Computed values

r2SCAN meta-GGA gives Ti4Mo2Si3C3 (C2/c) a mean Bader basin volume (Ti) of 9.1 Å³, a mean Bader basin volume (Mo) of 13.4 Å³, a mean Bader basin volume (Si) of 18.6 Å³ and a mean Bader basin volume (C) of 11.2 Å³.

r2SCAN meta-GGA gives PbCuTe2O7 (Pbcm) a hole mass (along a) of 1.6 m_e and a hole mass (along c) of 13 m_e.

r²SCAN+rVV10 predicts that TlInGe2Cl8 (P-1) has a volume of 27 Å³ per atom.

r²SCAN+rVV10 gives Ba2BS6 (P21/c) an elastic constant (C44) of 13.4 GPa, an elastic constant (C55) of 11.8 GPa, an elastic constant (C66) of 11.2 GPa, an elastic constant (C15) of -1.9 GPa, an elastic constant (C25) of -3.5 GPa and an elastic constant (C35) of 3.2 GPa.

r2SCAN meta-GGA gives TiFeAs (Pnma) an energy of formation of -0.7 eV per atom.

r2SCAN meta-GGA predicts that Y3Au4Si2 (C2/m) has an absorption of a small sphere in water (400 to 700 nm) of 24 μm²/μm³ and an absorption of a small sphere in water (700 to 1350 nm) of 4.8 μm²/μm³.

r2SCAN meta-GGA gives Ni5Zn (Cmmm) an elastic constant (C44) of 131 GPa, an elastic constant (C55) of 131 GPa and an elastic constant (C66) of 124 GPa.

r2SCAN meta-GGA predicts that LaY3Mn4Si4 (P4mm) has a net moment of 0.0 μB per atom.